First-principles data

GeO₆Si₂ (I4̄2d, No. 122) was studied in DFT-PBE, where its magnetic moment per atom equals 0.00 μ_B/atom.
FLi₄N (P4/nbm, No. 125) was studied in DFT-HSE06, where its magnetic moment per atom equals 0.00 μ_B/atom.
BaCCo₂O₆ (P3̄, No. 147) was studied in r²SCAN+U, where its magnetic moment per atom equals 0.00 μ_B/atom.
Ba2HoTaO6 (I4/m) was studied in DFT-r2SCAN (remark: 4f moments left out), where its magnetic moment per atom equals 0.00 μ_B/atom.
Within DFT-PBE, Os₂SiTi (Fm3̄m, No. 225) is found to have a magnetic moment per atom of 0.00 μ_B/atom.
CsF₆Pa (P6₃/mmc, No. 194) was studied in DFT-r2SCAN, where its magnetic moment per atom equals 0.00 μ_B/atom.
Within DFT-r2SCAN, AcCdInO₄ (Pnnm, No. 58) is found to have a magnetic moment per atom of 0.00 μ_B/atom.
F₄FeH₄N (I4̄c2, No. 120) was studied in DFT-r2SCAN, where its magnetic moment per atom equals 0.00 μ_B/atom.
Within r²SCAN+U, NiRuAsO6 (P312) is found to have a magnetic moment per atom of 0.00 μ_B/atom.
Within DFT-PBE, Fe₂Na₃O₇P (P1, No. 1) is found to have a magnetic moment per atom of 0.00 μ_B/atom.
K4MgCr2F11 (P4/mmm) was studied in r²SCAN+U (remark: the magnetic order is undecided), where its magnetic moment per atom equals 0.39 μ_B/atom.
Within DFT-PBE, HfCoP (Pnma) is found to have a magnetic moment per atom of 0.00 μ_B/atom.
F₆IrK₂Na (Fm3̄m, No. 225) was studied in DFT-r2SCAN, where its magnetic moment per atom equals 0.00 μ_B/atom.
Within DFT-r2SCAN, BCuN₄Si₂ (I4̄2m, No. 121) is found to have a magnetic moment per atom of 0.00 μ_B/atom.
Within r²SCANh, Li₅NbO₅ (I4̄, No. 82) is found to have a magnetic moment per atom of 0.00 μ_B/atom.
Within DFT-r2SCAN, pyrochlore Gd₂O₇Zr₂ is found to have a magnetic moment per atom of 0.00 μ_B/atom.
Within DFT-r2SCAN, CeIrAl4Si2 (P4/mmm) is found to have a magnetic moment per atom of 0.00 μ_B/atom.
Within r²SCAN+rVV10, AgPtF6 (P-1) is found to have a magnetic moment per atom of 0.00 μ_B/atom.
Within DFT-r2SCAN, BiFeO₃ (P2/c, No. 13) is found to have a magnetic moment per atom of 0.00 μ_B/atom. Experiment gives BiFeO3 (perovskite) a saturation moment per atom of 0.01 μB (in a saturating field, 5 K, weak ferromagnetism of canted antiferromagnet, epitaxial film, SQUID magnetometry).
Within r²SCAN+D4, F₂OS (P2₁, No. 4) is found to have a magnetic moment per atom of 0.00 μ_B/atom.
Within DFT-r2SCAN, BaNb2V2O11 (R-3m) is found to have a magnetic moment per atom of 0.00 μ_B/atom.
Li₄SiTe₄ (I4̄2m, No. 121) was studied in DFT-r2SCAN, where its magnetic moment per atom equals 0.00 μ_B/atom.
Within DFT-r2SCAN, Rb₂TaTe₆Ti (P3̄m1, No. 164) is found to have a magnetic moment per atom of 0.00 μ_B/atom.
BiCl₆Y (P6̄, No. 174) was studied in r²SCAN+D4, where its magnetic moment per atom equals 0.00 μ_B/atom.